Calculated properties

[DD-PBE0] N_O in amorphous In-Ga-Zn-O (In:Ga:Zn = 10:1:1), original O-site coordination: 1 Zn + 3 In at 2.03, 2.13, 2.16 and 2.37 Å, respectively (remark: a learned potential made the glass; not checked against measurements, and a related check on crystals missed; one site in one model; includes a lasting rearrangement of the glass): transition level below conduction band (+1/-1) = 0.74 eV, transition level above valence band (+1/-1) = 1.95 eV